Simulation summary

## TiWO5 (C2)
r2SCAN+U results
ρ: 6.61 g/cm³
energy relative to the most stable decomposition products: 58 meV per atom

## CaCuAu (Pnma)
r²SCAN results
ρ: 8.29 g/cm³
cohesive energy E_c: 3.65 eV per atom
total DOS at the Fermi energy: 0.321 per eV per atom

## Mg2TiSn2Se8 (P2_12_12_1)
r²SCAN results
ρ: 4.83 g/cm³
energy relative to the most stable decomposition products: 52 meV per atom
cohesive energy E_c: 3.58 eV per atom

## Sc4Ge2AsSe (R-3m)
r²SCAN results
ρ: 4.79 g/cm³
energy relative to the most stable decomposition products: 77 meV per atom
cohesive energy E_c: 4.92 eV per atom
total DOS at the Fermi energy: 0.42 per eV per atom

## NaBa4Lu2ScH6O6 (P4nc)
r²SCAN results
ρ: 5.65 g/cm³
energy relative to the most stable decomposition products: 33 meV per atom
cohesive energy E_c: 4.79 eV per atom

## Mg5Tc2N8 (Pc)
r²SCAN results
ρ: 3.55 g/cm³
cohesive energy E_c: 4.58 eV per atom

## NaTeOF5 (P1)
r2SCAN+rVV10 results
ρ: 3.88 g/cm³
energy relative to the most stable decomposition products: 15 meV per atom
cohesive energy E_c: 3.59 eV per atom

## W2Tc6ZnSi15 (I4mm)
r²SCAN results
ρ: 7.64 g/cm³
energy relative to the most stable decomposition products: 70 meV per atom
cohesive energy E_c: 5.61 eV per atom
total DOS at the Fermi energy: 0.33 per eV per atom

## BaLa3SbTe3 (R3m)
r2SCAN+rVV10 results
ρ: 6.11 g/cm³
energy relative to the most stable decomposition products: 16 meV per atom
cohesive energy E_c: 4.99 eV per atom
total DOS at the Fermi energy: 0.42 per eV per atom

## ZnH(OH) (P2_13)
r²SCAN results
ρ: 3.71 g/cm³
energy relative to the most stable decomposition products: 107 meV per atom
cohesive energy E_c: 2.96 eV per atom

## IrGe2 (I4_1/acd)
r²SCAN results
ρ: 11.37 g/cm³
energy relative to the most stable decomposition products: 43 meV per atom
cohesive energy E_c: 5.18 eV per atom
total DOS at the Fermi energy: 0.30 per eV per atom

## La3Ir2Zn (Pnma)
r²SCAN results
ρ: 9.43 g/cm³
energy relative to the most stable decomposition products: 24 meV per atom
cohesive energy E_c: 5.25 eV per atom
total DOS at the Fermi energy: 0.80 per eV per atom

## Hf3TiC4 (R-3m)
r²SCAN results
ρ: 10.99 g/cm³
energy relative to the most stable decomposition products: 34 meV per atom
cohesive energy E_c: 7.80 eV per atom
total DOS at the Fermi energy: 0.12 per eV per atom

## Zn2ZrTe4 (R-3m)
r²SCAN results
ρ: 5.51 g/cm³
energy relative to the most stable decomposition products: 142 meV per atom
cohesive energy E_c: 3.16 eV per atom
total DOS at the Fermi energy: 0.35 per eV per atom

## Y2CBr2 (P-3m1)
r2SCAN+D4 results
ρ: 4.84 g/cm³
energy relative to the most stable decomposition products: -32 meV per atom

## Ge6N7 (P6/m)
r²SCAN results
ρ: 3.07 g/cm³
energy relative to the most stable decomposition products: 183 meV per atom
cohesive energy E_c: 4.34 eV per atom

## SrZn15SeS15 (Pmn2_1)
r2SCANh results
ρ: 4.12 g/cm³
energy relative to the most stable decomposition products: 37 meV per atom

## ReFeB4 (Pmma)
PBEsol results
ρ: 9.54 g/cm³
total DOS at the Fermi energy: 0.24 per eV per atom

## Zn8FeGa3O9N3 (P1)
r²SCAN results
ρ: 5.70 g/cm³
energy relative to the most stable decomposition products: 63 meV per atom
cohesive energy E_c: 4.02 eV per atom
total DOS at the Fermi energy: 0.21 per eV per atom

## Si2OCl6 (P2_1/c)
r2SCAN+rVV10 results
ρ: 1.99 g/cm³
energy relative to the most stable decomposition products: 16 meV per atom
cohesive energy E_c: 4.01 eV per atom

## Pt2SnBi (Pmmn)
r2SCAN+rVV10 results
ρ: 13.94 g/cm³
energy relative to the most stable decomposition products: 5 meV per atom
cohesive energy E_c: 5.00 eV per atom
total DOS at the Fermi energy: 0.41 per eV per atom

## GeAs2Te4 (P63mc)
rev-vdW-DF2 results
ρ: 6.22 g/cm³
energy relative to the most stable decomposition products: 7 meV per atom
lab value: GeAs2Te4 (trigonal, R-3m): density 6.26 g/cm³ (X-ray density)

## HfTiC (P6_3/mmc)
PBEsol results
ρ: 9.29 g/cm³
energy relative to the most stable decomposition products: 128 meV per atom
total DOS at the Fermi energy: 0.56 per eV per atom

## CdAl3Sb3Te (Pmm2)
r²SCAN results
ρ: 4.64 g/cm³
energy relative to the most stable decomposition products: 24 meV per atom
cohesive energy E_c: 3.04 eV per atom